DFT results

According to HSE06 on r2SCAN geometries, cubic BN (F-43m) with Mg/(Mg+B) = 6.25% (5.3×10²¹ cm⁻³) (periodic neutral impurities, r2SCAN lattice of the undoped host, spin-orbit coupling neglected) (remark: this method missed its lab check; the band is ill-defined at some k-points; the mass is rough, as the band is strongly mixed) has an optical effective mass of the holes of 0.997 m_e and a unscreened plasma energy of 2.71 eV.
At the HSE06 on r2SCAN geometries level, InAlP2 in the P-4m2 structure with 6.25% substitution of Al by Cd (6.8×10²⁰ cm⁻³) (non-SOC calculation, ordered alloy host at its undoped r2SCAN lattice constants, periodic neutral impurity array) (remark: this method missed its lab check) shows an optical effective mass of the holes of 0.666 m_e and a unscreened plasma energy of 1.19 eV.
According to TASK on r2SCAN geometries, heavily doped SiGe (F-43m) with 3.12% substitution of Si by Zn ([Zn] = 7.3×10²⁰ cm⁻³) (non-SOC calculation, ordered alloy host at its undoped r2SCAN lattice constants, periodic neutral impurity array) (remark: the same calculation in HSE06 missed its lab check; the band is ill-defined at some k-points; the mass is rough, as the band is strongly mixed) has an optical effective mass of the holes of 0.344 m_e and a unscreened plasma energy of 2.42 eV.
At the DFT-r2SCAN level, heavily doped BP (F-43m) with 1.56% substitution of P by C ([C] = 6.7×10²⁰ cm⁻³) (periodic neutral impurities, r2SCAN lattice of the undoped host, spin-orbit coupling neglected) (remark: the same calculation in HSE06 missed its lab check) shows an optical effective mass of the holes of 0.398 m_e and a unscreened plasma energy of 1.52 eV.
At the LAK on r2SCAN geometries level, AlAs (F-43m) with Ge on 3.12% of the As sites (6.8×10²⁰ cm⁻³) (periodic array of neutral dopants, at the undoped r2SCAN lattice, no spin-orbit coupling) (remark: the same calculation in HSE06 missed its lab check; the mass is rough, as the band is strongly mixed) shows an optical effective mass of the holes of 0.571 m_e and a unscreened plasma energy of 1.28 eV.
According to TASK on r2SCAN geometries, Si-doped AlAs (F-43m, 6.25% of As sites substituted, 1.4×10²¹ cm⁻³) (periodic neutral impurities, r2SCAN lattice of the undoped host, spin-orbit coupling neglected) (remark: the same calculation in HSE06 missed its lab check; the mass is rough, as the band is strongly mixed) has an optical effective mass of the holes of 0.562 m_e and a unscreened plasma energy of 1.83 eV.